formula  space group  case  functional  remark  result
trigonal Cd8SeS3Te4  P3m1  -  Stillinger-Weber (force field)  -  G_Hill 25.71 GPa; VRH-averaged elastic modulus E 65.54 GPa; C11 81.18 GPa; C12 31.63 GPa; C13 29.64 GPa; C33 92.33 GPa
monoclinic GeSi3  Pm  neutral missing silicon atom (site 3 of 9), 24 atoms/cell  TASK  -  theoretical energy of the lowest unoccupied state relative to the highest occupied state 0.000 eV
monoclinic C  C2/m  neutral vacancy (site 2 of 2), 36-atom supercell, referenced to the pure elements  rev-vdW-DF2  -  defect formation energy 7.80 eV
SnPbSi2Ge4  Pm  -  DFT-r2SCAN  -  cell volume per atom 25.5 Å^3/atom
Ga5AlN3As3  Pm  -  DFT-PBE  doubtful: it includes the strain energy of another functional's geometry  ΔHf -0.13 eV atom⁻¹
tetragonal NbNO  I41md  (100) slab, 3.9-Å-thick slab  DFT-PBE  -  electron affinity 4.90 eV
rhombohedral MnAsO3  R3m  -  DFT-PBEsol  -  net magnetization 0.80 μB/atom
β-BaFe2S4  I4/m  neutral Ba interstitial, 28-atom cell  DFT-PBE  -  cell spin magnetic moment 0.004 μ_B; maximum spin magnetic moment on a single atom 2.498 μ_B